Calculated properties

| Formula | System | Method | Remark | Binding energy (positive if bound) relative to interstitial F 4.5 Å into the amorphous Al2O3 (Fermi level at the CBM of orthorhombic Hf0.5Zr0.5O2) [eV] |
|---|---|---|---|---|
| O vacancy with added F near the interface of orthorhombic Hf₀.₅Zr₀.₅O₂(100) on amorphous Al₂O₃ | within non-crystalline Al₂O₃, 0.7 Å from interface no. 1 | r²SCAN | one site in one model; not checked against measurements | 1.42 |